Calculated properties

1. Hf₂InN₂ (space group P2/m): rVV10 average distance between In and its 3 nearest neighbours 3.031 angstrom, average distance between Hf and its 3 nearest neighbours 2.203 angstrom